At the r²SCAN level, monoclinic Ge5 Ni6 (C2/m, no. 12) shows a density of states at the Fermi level of 0.29 per eV per atom.

At the r2SCAN+U level, orthorhombic O3 Sr1 V1 (Cmcm, no. 63) shows an effective hole mass along the crystallographic c axis of 18 m_e and a hole mass along the a-axis of 31 m_e.

According to r²SCAN, orthorhombic Ni5 Sb3 Y1 (Cmcm, no. 63) has a σ_abs/V for a small spherical nanoparticle in water at λ = 400–700 nm of 18 μm²/μm³ and a σ_abs/V for a small spherical nanoparticle in water at λ = 700–1350 nm of 6.6 μm²/μm³.

At the r2SCAN+rVV10 level, C20H22O6 (C2) shows an electron effective mass along b of 1.0 m_e, an electron effective mass at 4° from the c axis of 2.1 m_e and an electron effective mass at 4° from the normal to the bc plane of 6.9 m_e.